Pt2RhAg5 [P3m1, no. 156] by MACE-MPA-0 (machine-learned potential) -> elastic modulus C44 25.90 GPa, polycrystalline Poisson's ratio ν (Hill average) 0.352, longitudinal sound velocity vl (polycrystalline) 3.742 km/s, shear sound speed (polycrystalline) 1.788 km/s, Debye temperature from elastic constants 233.8 K
Sn2Se3 [R-3] by MS-B86bl (remark: doubtful: it includes the strain energy of another functional's geometry) -> formation energy per atom -0.28 eV/atom
Cu2Rb5KBr4 [C2/m, no. 12] by PET-MAD-S 1.6 (machine-learned potential) -> shear modulus (VRH average) 6.24 GPa, aggregate Young's modulus Y (VRH) 15.71 GPa, polycrystalline Poisson's ratio ν (Hill average) 0.258, longitudinal sound velocity vl (polycrystalline) 2.498 km/s, shear sound speed (polycrystalline) 1.427 km/s, Debye temperature from elastic constants 136.7 K
Ga3NiLa [I4mm, no. 107], +0.75% uniaxial strain along [001] by r2SCAN meta-GGA -> volume per atom 18.7 Å^3/atom
C6H2Br2N2O [P212121], at 1 GPa by HSE12s (remark: doubtful) -> hole eff. mass (directional harmonic avg.) 4.430 m₀
Ni3CuCo6Ru6 [Fmm2, no. 42] by DFT (PBEsol) -> volume per atom 11.6 Å^3/atom
Mo3Se2S2Te2 [Cm, no. 8], at 3 GPa by r²SCAN+rVV10 -> computed direct band gap 1.149 eV
Ga2ZnPd4Sc [P4/mmm, no. 123], P4/mmm order with 67% unlike pairs by r2SCAN meta-GGA -> volume per atom 15.1 Å^3/atom
SnCu8Ge [P422, no. 89], +1% uniaxial strain along [110] by DFT-LDA -> D(E) averaged from about 0.2 eV below to about 0.2 eV above EF 0.274 states/eV per atom
CuPd2Al [P4/mmm, no. 123] by HSE06 hybrid DFT -> computed Eg 0.00 eV
zeta-V4C3 by HSE06 hybrid DFT -> volume per atom 9.5 Å^3/atom
AgLiAl2Te4 [I-4] by PET-OMat-S (machine-learned potential) -> formation energy per atom -0.55 eV/atom
Al6GaSb4As3 [R3m, no. 160] by PET-MAD-S 1.6 (machine-learned potential) -> volume per atom 26.5 Å^3/atom
ZnMg3N2O [P4/mmm, no. 123] by TM (remark: doubtful: the gap is so narrow that the bands may be inverted) -> hole eff. mass (directional harmonic avg.) 1.193 m₀
V2Ti2S5Se3 [Pm] by HSE06+D3(BJ) -> maximum spin magnetic moment on a single atom 1.543 μ_B
MoSTe [P63mc] by r²SCAN+D3(BJ) -> formation energy per atom -0.63 eV/atom